Q: What does PET-OMAD-S (machine-learned potential) give for Ge2 Si1 Sn2 in R3m, #160?
A: The cell volume per atom is 27 Å^3/atom.

Q: What does LDA give for VScO3 in P63/mmc?
A: The computed bandgap energy is 0.0 eV.

Q: What does PET-OMat-S (machine-learned potential) give for Cr1 Ni7 in P4/mmm, #123?
A: The cell volume per atom is 11 Å^3/atom.

Task: estimate the GGA-PBEsol result for Pb4 S5 Zn1 in R-3m, #166.
Answer: formation energy from the elements -0.5 eV/atom